Calculated properties

[r²SCAN, from the elastic constants] Li6C3Cl2 [P21/c]: longitudinal sound speed of a polycrystal = 6.51 km/s, shear sound speed of a polycrystal = 3.65 km/s, Debye temperature from the elastic constants = 510 K
[r²SCAN, from the elastic constants] Be2Ge3O8 [Pmn21, orthorhombic]: longitudinal sound speed of a polycrystal = 8.68 km/s, shear sound speed of a polycrystal = 5.02 km/s, Debye temperature from the elastic constants = 792 K
[r²SCAN, from the elastic constants] Be3SeS2 [Cmc21, orthorhombic]: longitudinal sound speed of a polycrystal = 7.58 km/s, shear sound speed of a polycrystal = 4.58 km/s, Debye temperature from the elastic constants = 605 K
[r²SCAN, from the elastic constants] delafossite AlCuO2 [R-3m, rhombohedral]: longitudinal sound speed of a polycrystal = 7.72 km/s, shear sound speed of a polycrystal = 4.15 km/s, Debye temperature from the elastic constants = 621 K